{"formula": "AsB", "sg": "P3m1, trigonal", "case": "2D slab, number of layers: 3", "xc": "PW91", "conduction-band effective mass [m_e]": 0.28}